Computed values

Compound; System; Method; d_TS(Ir-C), breaking bond [Å]; abs(ν_imag) at the TS, rigid slab [cm⁻¹]; net Bader charge on the adsorbate in the activated complex [e]; Change in forward activation energy on including zero-point energy [eV]
the reaction Ir(EtCp)(chd)* → Ir(chd)* + (EtCp)* on Ir(211) precovered with 7.7 NH per nm²; 1.82 nm² cell, chd: 1,3-cyclohexadiene; rev-vdW-DF2; 2.45; 423; -0.37; -0.07